NaRb2As (P6_3/mmc, No. 194) | PBEsol | Voigt–Reuss–Hill shear modulus: 8.96 GPa | aggregate Young's modulus Y (VRH): 22.33 GPa | elastic constant C11: 29.91 GPa | elastic constant C12: 10.80 GPa | elastic constant C13: 8.60 GPa | elastic constant C33: 19.73 GPa